| Formula | Space group | System | Method | Result |
|---|---|---|---|---|
| cubic O8 Si1 Sn1 Zn4 | F-43m, #216 | - | PBEsol | electron effective mass 0.24 m₀ |
| Fe2CoPd | P4/mmm | -4.5% biaxial strain in the (001) plane | PBE | DOS near E_F (about ±0.2 eV) 0.956 states/eV per atom; average band velocity magnitude at E_F 3.063 10⁵ m/s; spin polarization P close to the Fermi level -63.43 %; maximum atom-resolved spin moment 2.779 μB; E_strained − E_unstrained 29.96 meV per atom; average in-plane stress (tensile positive) -6.477 GPa |